Calculated properties

1. c-silicon, Cd_i defect, charge +2: r2SCAN (remark: such values missed their lab check; one k-point can split like atoms by about 0.3 eV; the frozen core may make Si's shifts 10 to 20% too large) initial-state contribution to the Si 2p XPS binding-energy shift from the pristine crystal, averaged over 4 atoms 2.5 Å from the defect centre 1.13 eV, initial-state contribution to the Si 2p XPS binding-energy shift from the pristine crystal, averaged over 6 atoms 2.8 Å from the defect centre 0.92 eV, initial-state contribution to the Si 2p XPS binding-energy shift from the pristine crystal, averaged over 5 atoms 4.5 Å from the defect centre 0.53 eV
2. decomposition of surface-bound CH3C to surface-bound CH2C and hydrogen adatom on Ru(10-11): rev-vdW-DF2 (remark: not checked against measurements) reaction energy at infinite separation of the adsorbed species 0.04 eV
3. Sr-site-substituted SrTiO3 in the perovskite structure (1 Ba per 4 f.u.), (001) film at -2% biaxial strain, space group Cmm2: HSE06 on r²SCAN+rVV10 geometries (remark: not checked against measurements; for one orientation of the dopants; its symmetry isn't settled) theoretical band gap 3.5 eV
4. ZrN (Fm-3m), interstitial Cu: RPBE on r²SCAN geometries (remark: not checked against measurements; it pushes an atom of N off its site) dissolution energy of Cu, referenced to bulk Cu 6.94 eV
5. the gas-phase reaction ZrCl(OMe)3 → ZrCl(OMe)2 + OMe: r²SCAN-D4//PBE0-D3(BJ) (remark: not checked against measurements) BDE at 298 K 451.1 kJ mol⁻¹
6. amorphous In-Zn oxide (In:Zn = 1:1), O atom (bonded to 3 In and 1 Zn at 1.91 to 2.26 Å), defect-free, quenched sample 4: r²SCAN with semicore states (remark: such values missed their lab check; a learned potential made the glass) C_Q(¹⁷O) 2.05 MHz
7. vitreous MgSiO3, reaction Si-O + HF → Si-F + H-O of one molecule with one Si-O bond, at one 1.61 Å bond picked as typical, with the attacked Si bonded to 4 O, and the leaving O to 2 Si and 1 Mg at angles of 126° and 130° to the bond: transition-state theory on r²SCAN+rVV10 (remark: not checked against measurements; a learned potential made the glass; other bonds change too; may be several orders of magnitude too high; the search is unsure in glasses with a metal; the attacked bond doesn't fully break; a higher saddle may lie on the way; no tunnelling or back reaction) base-10 logarithm of the per-bond reaction rate in s⁻¹ under equilibrium with the gas phase (p = 1 bar, T = 25 °C) -16.4
8. free-standing brookite TiO2 nanosheet with (100) faces and 3 cation layers, indexed on a 9.2 × 5.4 × 5.1 Å cell, bare: one-shot HSE06 on r²SCAN+rVV10 orbitals and geometries (remark: this method missed its lab check; the k-mesh can miss a band edge) bulk-based ionization potential (IP) of the surface with higher E_vac 8.90 eV, bulk-referenced IP of the surface with the lower vacuum energy 8.72 eV
9. scission of CH2NH2* into CH2NH* and H* on Si-terminated MnP-type RhSi(011) (cell axes ordered b < a < c): harmonic transition-state theory on rev-vdW-DF2 (remark: this method missed its lab check on barriers) log10(k1/s⁻¹), forward step, T = 200 °C 4.6, log10(k1/s⁻¹), forward step, T = 300 °C 6.1, log10(k1/s⁻¹), forward step, T = 400 °C 7.1, log10(k_rev/s⁻¹) at 300 °C, per site at unit coverages 7.0
10. decomposition of surface-bound SiCl2(CH3)2 to surface-bound SiCl(CH3)2 and chlorine adatom on W(110): RPBE//rev-vdW-DF2 (remark: not checked against measurements) reaction energy at infinite separation of the adsorbed species -1.53 eV
11. a-HfO2/1L-WSe2 heterostructure, added F atom (bonded to 1 Hf at 1.91 Å; 1.3 Å into the amorphous HfO2 from the interface) at an O dangling bond (backed by one Hf) with F in place of the O (charge 0; 1.3 Å into the amorphous HfO2 from the interface) in a stack: HSE06 ΔSCF on HSE06+D3(BJ) geometries (remark: atoms' shifts narrowly missed their lab check; one small model of the interface) core-level F 1s binding energy (from the valence band maximum of monolayer WSe2, calibrated to one measured line) 683.19 eV
12. ZnInGaO4 (R3m), B on Ga's site, ordered model, charge +2, B relaxed off the site, no free-carrier scattering, 1e20 defects/cm³: HSE06 (partly with r²SCAN force constants) + T-matrix and Boltzmann transport (remark: the same calculation in r2SCAN missed its lab check on dopants that give free carriers; the defect's scattering is probably a little low; the real, disordered material conducts heat much less well) mean phonon scattering rate at 0.5 THz due solely to defect-induced IFC changes 0.11 ns⁻¹, mean phonon scattering rate at 1 THz due solely to defect-induced IFC changes 1.9 ns⁻¹, mean phonon scattering rate at 1.5 THz due solely to defect-induced IFC changes 12 ns⁻¹, mean phonon scattering rate at 2 THz due solely to defect-induced IFC changes 56 ns⁻¹, mean phonon scattering rate at 3 THz due solely to defect-induced IFC changes 95 ns⁻¹, mean phonon scattering rate at 4 THz due solely to defect-induced IFC changes 110 ns⁻¹